First-principles data

PET-MAD-S 1.6+D3(BJ) (machine-learned potential) gives tetragonal GaInN2 in P-4m2, No. 115 (1.5 GPa) a mean atomic volume of 13.1 A^3/atom.
LDA predicts that tetragonal CaAl2ZrO6 in P4/mmm, No. 123 has a mean atomic volume of 9.5 A^3/atom.